Computed values

r2SCAN+rVV10 run on K1 Nb1 Se2 in P63/mmc finished: average sound velocity vm = 3.14 km/s, maximum speed of sound in any direction = 5.12 km/s, minimum sound velocity over all directions = 2.72 km/s, acoustic impedance Z (polycrystal) = 25.7 MRayl, κ_min (Cahill, 300 K) = 0.68 W m-1 K-1
r2SCAN run on Ir1 P1 Te1 in Pca21 finished: average sound velocity vm = 3.61 km/s, maximum speed of sound in any direction = 5.92 km/s, minimum sound velocity over all directions = 2.97 km/s, acoustic impedance Z (polycrystal) = 57.0 MRayl, κ_min (Cahill, 300 K) = 0.85 W m-1 K-1
r2SCAN+U run on CuBe2CoO4 in R-3m finished: average sound velocity vm = 5.00 km/s, maximum speed of sound in any direction = 10.06 km/s, minimum sound velocity over all directions = 3.46 km/s, acoustic impedance Z (polycrystal) = 42.5 MRayl, κ_min (Cahill, 300 K) = 1.65 W m-1 K-1
r2SCAN run on O5 P2 in C2/c finished: average sound velocity vm = 5.87 km/s, maximum speed of sound in any direction = 11.69 km/s, minimum sound velocity over all directions = 4.16 km/s, acoustic impedance Z (polycrystal) = 33.8 MRayl, κ_min (Cahill, 300 K) = 1.66 W m-1 K-1
r2SCAN run on RaNiO3 in P63/mmc finished: average sound velocity vm = 2.17 km/s, maximum speed of sound in any direction = 5.79 km/s, minimum sound velocity over all directions = 1.24 km/s, acoustic impedance Z (polycrystal) = 33.2 MRayl, κ_min (Cahill, 300 K) = 0.74 W m-1 K-1
r2SCAN run on O4 Sb1 Sc1 in Cmmm finished: average sound velocity vm = 4.67 km/s, maximum speed of sound in any direction = 9.46 km/s, minimum sound velocity over all directions = 2.72 km/s, acoustic impedance Z (polycrystal) = 41.9 MRayl, κ_min (Cahill, 300 K) = 1.35 W m-1 K-1
r2SCAN run on Be5 Hg1 I12 in C2 finished: average sound velocity vm = 1.18 km/s, maximum speed of sound in any direction = 2.45 km/s, minimum sound velocity over all directions = 0.72 km/s, acoustic impedance Z (polycrystal) = 8.0 MRayl, κ_min (Cahill, 300 K) = 0.20 W m-1 K-1
r2SCAN run on tetragonal PbTeO3 finished: average sound velocity vm = 1.85 km/s, maximum speed of sound in any direction = 3.31 km/s, minimum sound velocity over all directions = 1.02 km/s, acoustic impedance Z (polycrystal) = 21.7 MRayl, κ_min (Cahill, 300 K) = 0.51 W m-1 K-1
r2SCAN run on full-Heusler Ru2TiGe finished: average sound velocity vm = 4.12 km/s, maximum speed of sound in any direction = 6.75 km/s, minimum sound velocity over all directions = 3.60 km/s, acoustic impedance Z (polycrystal) = 64.5 MRayl, κ_min (Cahill, 300 K) = 1.13 W m-1 K-1
r2SCAN+rVV10 run on Ge1 Te2 Tl1 in P21/c finished: average sound velocity vm = 1.28 km/s, maximum speed of sound in any direction = 2.42 km/s, minimum sound velocity over all directions = 0.69 km/s, acoustic impedance Z (polycrystal) = 13.7 MRayl, κ_min (Cahill, 300 K) = 0.23 W m-1 K-1
r2SCAN+rVV10 run on Au21 Pt4 Sb4 Sc25 Sn21 in R3m finished: average sound velocity vm = 2.69 km/s, maximum speed of sound in any direction = 4.61 km/s, minimum sound velocity over all directions = 2.10 km/s, acoustic impedance Z (polycrystal) = 40.0 MRayl, κ_min (Cahill, 300 K) = 0.62 W m-1 K-1
r2SCAN run on S2 Si1 Zn2 in R3m finished: average sound velocity vm = 3.65 km/s, maximum speed of sound in any direction = 6.51 km/s, minimum sound velocity over all directions = 2.65 km/s, acoustic impedance Z (polycrystal) = 22.5 MRayl, κ_min (Cahill, 300 K) = 0.85 W m-1 K-1
r2SCAN run on Cs5 P3 Sn1 in P21/c finished: average sound velocity vm = 1.45 km/s, maximum speed of sound in any direction = 2.95 km/s, minimum sound velocity over all directions = 0.87 km/s, acoustic impedance Z (polycrystal) = 10.7 MRayl, κ_min (Cahill, 300 K) = 0.25 W m-1 K-1
r2SCAN run on chalcopyrite-type LiPN2 finished: average sound velocity vm = 6.60 km/s, maximum speed of sound in any direction = 10.97 km/s, minimum sound velocity over all directions = 4.40 km/s, acoustic impedance Z (polycrystal) = 29.2 MRayl, κ_min (Cahill, 300 K) = 1.72 W m-1 K-1
r2SCAN run on Al2 Be1 Hf1 N4 in Pc finished: average sound velocity vm = 4.28 km/s, maximum speed of sound in any direction = 7.49 km/s, minimum sound velocity over all directions = 3.34 km/s, acoustic impedance Z (polycrystal) = 41.1 MRayl, κ_min (Cahill, 300 K) = 1.34 W m-1 K-1
r2SCAN run on Mg4 N12 P6 Te1 in I-43m finished: average sound velocity vm = 5.35 km/s, maximum speed of sound in any direction = 9.28 km/s, minimum sound velocity over all directions = 4.11 km/s, acoustic impedance Z (polycrystal) = 28.8 MRayl, κ_min (Cahill, 300 K) = 1.37 W m-1 K-1
r2SCAN run on Be2 C3 W2 in P63/mmc (remark: metallic, and in good metals electrons carry most of the heat) finished: average sound velocity vm = 5.36 km/s, maximum speed of sound in any direction = 7.93 km/s, minimum sound velocity over all directions = 4.59 km/s, acoustic impedance Z (polycrystal) = 88.9 MRayl, κ_min (Cahill, 300 K) = 1.65 W m-1 K-1
r2SCAN+U run on Cu1 Na1 O2 in Pnnm finished: average sound velocity vm = 3.09 km/s, maximum speed of sound in any direction = 8.34 km/s, minimum sound velocity over all directions = 1.99 km/s, acoustic impedance Z (polycrystal) = 23.5 MRayl, κ_min (Cahill, 300 K) = 1.09 W m-1 K-1
r2SCAN+rVV10 run on K3 O14 V5 in P-1 finished: average sound velocity vm = 2.16 km/s, maximum speed of sound in any direction = 4.65 km/s, minimum sound velocity over all directions = 1.49 km/s, acoustic impedance Z (polycrystal) = 12.6 MRayl, κ_min (Cahill, 300 K) = 0.70 W m-1 K-1